When an In atom (bonded to 5 O at 2.03 to 2.18 Å) in a-In-Ga-O (cation ratio In:Ga = 2:1) (quenched, defect-free, sample ID 4) is calculated with r²SCAN (remark: such values missed their lab check, which had only other elements; a learned potential made the glass), the indium-115 quadrupolar coupling C_Q is -222 MHz and the electric-field-gradient (EFG) asymmetry η is 0.51.
When an In atom (bonded to 5 O; 3.47 Å from the defect) at an O vacancy holding two H (charge 0; as two H on metals; the missing O was bonded to 3 In; nearest metals In at 1.8 Å, In at 2.3 Å, In at 2.4 Å, In at 3.1 Å and In at 3.3 Å) in a-In-Zn-O (cation ratio In:Zn = 5:1) is calculated with HSE06 on r2SCAN geometries (remark: such values missed their lab check, which had only other elements; a learned potential made the glass), the indium-115 quadrupolar coupling C_Q is -139 MHz.
When an In atom (bonded to 5 O; 3.80 Å from the defect) at an O vacancy holding two H (charge 0; as two H on metals; the missing O was bonded to 2 Ga and 1 Zn; nearest metals Ga at 1.6 Å, Ga at 2.1 Å, Zn at 2.1 Å, Ga at 3.2 Å and In at 3.5 Å) in amorphous In-Ga-Zn oxide (In:Ga:Zn = 10:1:1) is calculated with HSE06 on r2SCAN geometries (remark: such values missed their lab check, which had only other elements; a learned potential made the glass; includes a lasting rearrangement of the glass), the indium-115 quadrupolar coupling C_Q is 291 MHz.
When an In atom (bonded to 5 O at 2.07 to 2.16 Å) in a-In-Ga-O (cation ratio In:Ga = 1:5) (quenched, defect-free, sample ID 8) is calculated with HSE06 on r2SCAN geometries (remark: such values missed their lab check, which had only other elements; a learned potential made the glass), the indium-115 quadrupolar coupling C_Q is 212 MHz.